Computed values

glassy In2O3, O atom (bonded to 4 In; 2.90 Å from the defect) at interstitial H (charge -1; as a hydroxyl; nearest metals In at 2.5 Å, In at 2.6 Å, In at 2.8 Å, In at 2.9 Å and In at 3.0 Å) by LAK on r²SCAN geometries (remark: such values missed their lab check; a learned potential made the glass; it may ionize in a larger cell; metals trap two of the electrons, and in HSE06 such forms are almost never as stable as charge +1; includes a lasting rearrangement of the glass; the sign means little, as η is near 1) -> electric quadrupole coupling constant C_Q of the O-17 nucleus -1.88 MHz
amorphous In-Ga oxide (In:Ga = 2:1), O atom (bonded to 2 In and 2 Ga at 1.84 to 2.31 Å), defect-free, quenched sample 8 by DFT-r2SCAN (remark: such values missed their lab check; a learned potential made the glass) -> electric quadrupole coupling constant C_Q of the O-17 nucleus -1.59 MHz, EFG asymmetry parameter η 0.17
In-Ga-Zn oxide (amorphous, 3:2:1 metal atomic ratio), O atom (bonded to 2 In and 1 Ga; 2.73 Å from the defect) at an O vacancy holding two H (charge 0; as two H on metals; the missing O was bonded to 2 In and 2 Ga; nearest metals Ga at 1.6 Å, Ga at 1.9 Å, In at 2.9 Å, In at 3.4 Å and In at 3.5 Å) by HSE06 on r²SCAN geometries (remark: such values missed their lab check; a learned potential made the glass; includes a lasting rearrangement of the glass) -> electric quadrupole coupling constant C_Q of the O-17 nucleus 6.51 MHz
In-Ga-Zn oxide (amorphous, 2:3:1 metal atomic ratio), O atom (bonded to 2 In and 1 Ga; 3.97 Å from the defect) at an O vacancy (charge 0; the missing O was bonded to 2 In and 2 Ga; nearest metals In at 1.9 Å, Ga at 1.9 Å, Ga at 2.4 Å, In at 2.4 Å and In at 3.6 Å) by DFT-r2SCAN (remark: such values missed their lab check; a learned potential made the glass) -> electric quadrupole coupling constant C_Q of the O-17 nucleus 3.83 MHz, EFG asymmetry parameter η 0.84
amorphous In-Ga-O with In:Ga = 3:1, O atom (bonded to 3 In; 3.92 Å from the defect) at interstitial H (charge -1; as H on metal; nearest metals In at 1.8 Å, In at 1.9 Å, Ga at 2.8 Å, In at 3.1 Å and In at 3.4 Å) by DFT-r2SCAN (remark: such values missed their lab check; a learned potential made the glass; usually not the lowest form at this charge) -> electric quadrupole coupling constant C_Q of the O-17 nucleus 5.15 MHz, EFG asymmetry parameter η 0.38
In-Ga-Zn oxide (amorphous, 1:4:1 metal atomic ratio), O atom (bonded to 2 Ga and 1 Zn; 3.03 Å from the defect) at interstitial H (charge +1; as a hydroxyl; nearest metals Ga at 2.3 Å, Ga at 2.4 Å, Zn at 2.5 Å, Zn at 2.6 Å and Ga at 3.1 Å) by LAK on r²SCAN geometries (remark: such values missed their lab check; a learned potential made the glass; the sign means little, as η is near 1) -> electric quadrupole coupling constant C_Q of the O-17 nucleus -4.66 MHz
amorphous In-Zn-O with In:Zn = 1:2, O atom (bonded to 2 In and 2 Zn; 3.66 Å from the defect) at an O vacancy (charge 0; the missing O was bonded to 2 In and 1 Zn; nearest metals In at 1.6 Å, Zn at 1.6 Å, In at 2.1 Å, Zn at 2.9 Å and Zn at 3.2 Å) by LAK on r²SCAN geometries (remark: such values missed their lab check; a learned potential made the glass) -> electric quadrupole coupling constant C_Q of the O-17 nucleus 3.62 MHz
glassy Ga2O3, O atom (bonded to 3 Ga at 1.78 to 2.00 Å), non-defective cell, melt-quench realization 5 by DFT-r2SCAN (remark: such values missed their lab check; a learned potential made the glass) -> electric quadrupole coupling constant C_Q of the O-17 nucleus 5.32 MHz, EFG asymmetry parameter η 0.30
amorphous In-Ga-Zn oxide (In:Ga:Zn = 4:1:1), O atom (bonded to 2 In and 1 Zn; 3.60 Å from the defect) at an O vacancy (charge 0; the missing O was bonded to 4 In; nearest metals In at 2.0 Å, In at 2.1 Å, In at 2.5 Å, In at 2.7 Å and Ga at 3.4 Å) by DFT-r2SCAN (remark: such values missed their lab check; a learned potential made the glass) -> electric quadrupole coupling constant C_Q of the O-17 nucleus 3.96 MHz, EFG asymmetry parameter η 0.46
amorphous In-Zn-O with In:Zn = 1:1, O atom (bonded to 2 In and 2 Zn at 2.00 to 2.21 Å), non-defective cell, melt-quench realization 5 by HSE06 on r²SCAN geometries (remark: such values missed their lab check; a learned potential made the glass) -> electric quadrupole coupling constant C_Q of the O-17 nucleus 1.38 MHz
amorphous In-Zn-O with In:Zn = 5:1, O atom (bonded to 4 In; 3.60 Å from the defect) at an O vacancy (charge 0; the missing O was bonded to 3 In; nearest metals In at 1.5 Å, In at 1.9 Å, In at 2.7 Å, In at 2.8 Å and Zn at 2.9 Å) by HSE06 on r²SCAN geometries (remark: such values missed their lab check; a learned potential made the glass) -> electric quadrupole coupling constant C_Q of the O-17 nucleus 2.25 MHz
amorphous In-Ga-Zn oxide (In:Ga:Zn = 5:1:3), O atom (bonded to 1 In, 1 Ga and 2 Zn at 1.88 to 2.25 Å), defect-free, quenched sample 6 by DFT-r2SCAN (remark: such values missed their lab check; a learned potential made the glass) -> electric quadrupole coupling constant C_Q of the O-17 nucleus -2.71 MHz, EFG asymmetry parameter η 0.52
amorphous In-Zn oxide (In:Zn = 1:5), O atom (bonded to 1 In and 2 Zn; 3.16 Å from the defect) at an O vacancy holding one H (charge -1; as H on metal; the missing O was bonded to 2 In and 2 Zn; nearest metals Zn at 1.8 Å, Zn at 2.0 Å, In at 2.3 Å, In at 2.7 Å and Zn at 3.4 Å) by LAK on r²SCAN geometries (remark: such values missed their lab check; a learned potential made the glass; it may ionize in a larger cell; metals trap two of the electrons, and in HSE06 such forms are almost never as stable as charge +1) -> electric quadrupole coupling constant C_Q of the O-17 nucleus 2.90 MHz
In-Ga-Zn oxide (amorphous, 1:1:2 metal atomic ratio), O atom (bonded to 2 In and 2 Ga; 3.94 Å from the defect) at an O vacancy with one H 2.1 Å away (charge -1; as H on metal; the missing O was bonded to 2 Ga and 1 Zn; the metals nearest to the vacant site are Ga at 1.4 Å, Ga at 1.4 Å, Zn at 2.1 Å, In at 3.1 Å and Zn at 3.1 Å) by LAK on r²SCAN geometries (remark: such values missed their lab check; a learned potential made the glass; metals trap two of the electrons, and in HSE06 such forms are almost never as stable as charge +1) -> electric quadrupole coupling constant C_Q of the O-17 nucleus 3.70 MHz
amorphous Ga-Zn-O with Ga:Zn = 5:1, O atom (bonded to 3 Ga; 2.94 Å from the defect) at interstitial H (charge -1; as a hydroxyl; nearest metals Ga at 2.4 Å, Ga at 2.5 Å, Ga at 2.6 Å, Ga at 3.1 Å and Ga at 3.2 Å) by HSE06 on r²SCAN geometries (remark: such values missed their lab check; a learned potential made the glass; metals trap two of the electrons; includes a lasting rearrangement of the glass) -> electric quadrupole coupling constant C_Q of the O-17 nucleus 4.92 MHz
In-Ga-Zn oxide (amorphous, 5:1:6 metal atomic ratio), O atom (bonded to 1 Ga and 2 Zn; 3.63 Å from the defect) at interstitial H (charge -1; as a hydroxyl; nearest metals Zn at 2.4 Å, Zn at 2.4 Å, In at 2.6 Å, In at 2.7 Å and Ga at 3.1 Å) by DFT-r2SCAN (remark: such values missed their lab check; a learned potential made the glass; it may ionize in a larger cell; metals trap two of the electrons, and in HSE06 such forms are almost never as stable as charge +1) -> electric quadrupole coupling constant C_Q of the O-17 nucleus 4.34 MHz, EFG asymmetry parameter η 0.63